Computed values

Bi4Ir in R-3m by r2SCAN+rVV10 → unscreened Drude ħω_p 1.47 eV, lowest-energy plasmon 15.15 eV, absorptance averaged over the solar spectrum in the opaque limit 51 %, T_vis of a 10 nm film 21 %, spectral extent of optical hyperbolicity 0.00 eV, interband ε2 averaged over 800–2500 nm 20
A-site-ordered perovskite Ru4Cu3PrO12 by r2SCAN+U → unscreened Drude ħω_p 2.05 eV, lowest-energy plasmon 12.05 eV, absorptance averaged over the solar spectrum in the opaque limit 68 %, T_vis of a 10 nm film 64 %, interband ε2 averaged over 800–2500 nm 8.4